Calculated properties

According to r2SCAN+rVV10, Ca3BiTe in Cmce has a formation enthalpy of -1.25 eV atom⁻¹. At the r2SCAN+rVV10 level, AcEuS2 in P4/mmm shows an interband contribution to ε2 at 0.5 eV of 21, an interband contribution to ε2 at 0.75 eV of 15, an interband contribution to ε2 at 1 eV of 9.1, an interband contribution to ε2 at 1.25 eV of 5.2, an interband contribution to ε2 at 1.5 eV of 2.9 and an interband contribution to ε2 at 2 eV of 1.4. According to hybrid DFT (HSE06), CuLi4H5 in R-3m has a calculated bandgap of 2.00 eV. At the DFT (r2SCAN) level, RuLaGeF in P4/nmm shows a bandwidth of hyperbolic dispersion of 0.11 eV and an average interband contribution to Im(ε) in the 800–2500 nm range of 14. At the r2SCAN+rVV10 level, C10H14CuN2O7S2 in P-1 shows a dNN(H–O) of 0.97 Å, a dNN(H–C) of 1.08 Å, a dNN(N–C) of 1.34 Å, a dNN(O–S) of 1.46 Å, a dNN(C–S) of 1.77 Å and a dNN(Cu–O) of 1.96 Å. At the DFT (r2SCAN) level, AuAgYLa in Amm2 shows an optical absorption per unit volume of a small spherical particle in water between 400 and 700 nm of 30 μm²/μm³ and an optical absorption per unit volume of a small spherical particle in water between 700 and 1350 nm of 5.5 μm²/μm³. At the DFT (r2SCAN) level, Ni2VMg in P4/mmm shows an unscreened Drude ħω_p of 3.31 eV, a minimum Drude plasma frequency over polarization directions of 3.18 eV, a lowest volume plasmon energy Ep of 12.80 eV, a solar absorptance of an opaque sample of 43 %, a T_vis of a 10 nm film of 18 % and a bandwidth of hyperbolic dispersion of 0.00 eV. According to DFT (r2SCAN), Pd4Y3P4 in Immm has a L* (CIELAB colour) of 71, an a* (CIELAB colour) of -2, a b* of 2 and a C* (CIELAB color) of 3. According to DFT (r2SCAN), GaZn5Y6 in Cmmm has a Ga 4p PDOS per atom integrated over occupied states of 2.7 and an occupied Ga 4p band center relative to the Fermi level of -1.77 eV. According to r2SCAN+rVV10, MnCuCs2S4 in Fddd has an electric field gradient (EFG) Vzz at sulfur nuclei of -6.86 ×10²¹ V/m², a (Vxx − Vyy)/Vzz at the S site of 0.89, a magnitude of e²qQ/h at the S site of 11.5 MHz and a S NQR frequency ν_NQR (highest line) of 6.47 MHz. According to DFT (r2SCAN), NbLa2BaN4 in Cmcm has an interband contribution to ε2 at 0.5 eV of 28, an interband contribution to ε2 at 0.75 eV of 7.0, an interband contribution to ε2 at 1 eV of 3.9, an interband contribution to ε2 at 1.25 eV of 4.0, an interband contribution to ε2 at 1.5 eV of 2.4 and an interband contribution to ε2 at 2 eV of 0.69. According to DFT (r2SCAN), SnInMg6 in P4/mmm has an In 5s PDOS per atom integrated over occupied states of 1.7, an occupied In 5s band center relative to the Fermi level of -5.63 eV, an In 5p PDOS per atom integrated over occupied states of 3.6, an occupied In 5p band center relative to the Fermi level of -2.47 eV, a Sn 5s PDOS per atom integrated over occupied states of 1.8 and an occupied Sn 5s band center relative to the Fermi level of -7.49 eV. According to DFT (r2SCAN), Al2SrBaGe2 in P-3m1 has an unscreened Drude ħω_p of 3.52 eV, a minimum Drude plasma frequency over polarization directions of 2.73 eV, a lowest volume plasmon energy Ep of 11.80 eV, a solar absorptance of an opaque sample of 60 %, a T_vis of a 10 nm film of 30 % and a bandwidth of hyperbolic dispersion of 0.00 eV. At the r2SCAN+rVV10 level, AgLuEuTe3 in Cmcm shows a hole effective mass along a of 11 m_0 and a hole effective mass along the c axis of 44 m_0. According to DFT (r2SCAN), VAgS2 in P6_3/mmc has an average Ag Bader charge of 0.30 e, an average V Bader charge of 1.44 e and an average S Bader charge of -0.87 e. According to r2SCAN+rVV10, ScSbTe3 in Pnma has an energy offset between the first and second valence bands of 0.00 eV. At the r2SCAN shifted to the HSE06 gap level, RhNiSe6 in P-1 shows a n(0) of 3.68, a clamped-ion dielectric permittivity ε(∞) of 13.5, a refractive index at 589 nm of 4.27, a birefringence in the long-wavelength limit of 0.674, an optical anisotropy Δn (589 nm) of 1.289 and a direct absorption edge (α = 1 μm⁻¹) of 1.14 eV. At the r2SCAN+U level, AlMnFrF6 in Imma shows an average Fr Bader charge of 0.96 e, an average Mn Bader charge of 1.66 e, an average Al Bader charge of 2.64 e and an average F Bader charge of -0.88 e. At the DFT (r2SCAN) level, PdRu2La5 in I4/mcm shows a formation enthalpy of -0.41 eV atom⁻¹. According to r2SCAN+rVV10, AlGaHgSe4 in I-4 has an electric field gradient (EFG) Vzz at gallium nuclei of 1.45 ×10²¹ V/m², a (Vxx − Vyy)/Vzz at the Ga site of 0.00, a magnitude of e²qQ/h at the Ga site of 5.99 MHz, a Ga NQR frequency ν_NQR (highest line) of 3.00 MHz, an electric field gradient (EFG) Vzz at aluminum nuclei of -0.58 ×10²¹ V/m² and a (Vxx − Vyy)/Vzz at the Al site of 0.00. At the r2SCAN+rVV10 level, BiCdSb in C2/m shows an intraband plasma frequency of 6.68 eV, an RMS Fermi velocity of 10.8 ×10⁵ m/s, a ρλ of 12.9 ×10⁻¹⁶ Ω m², a minimum unscreened plasma frequency of 6.28 eV, a max. plasma freq. of 6.97 eV and a ρ0λ along the best axis of 11.5 ×10⁻¹⁶ Ω m². According to r2SCAN+U, Mn3Cr3Sn2O16 in Cm has a Curie transition temperature of 57 K, a molecular-field ordering temperature of 192 K, a θCW of 156 K and a magnon bandwidth W of 83 meV. At the DFT (r2SCAN) level, Al2Zn6Ag in C2/m shows an elastic constant C46 of 12.0 GPa. At the DFT (r2SCAN) level, In4Zn2Sr3 in C2/m shows a L* (CIELAB colour) of 79, an a* (CIELAB colour) of 1, a b* of 4 and a C* (CIELAB color) of 4.